First-principles data

We ran r²SCAN on an aluminum dopant on a germanium site (next to 4 Ni, 4 Pt and 1 Rh) in RhPtNi₂Ge₂ [P4mm, tetragonal] (25% Al) and found that its DOS within ~0.4 eV of E_F is 0.560 states/eV per atom.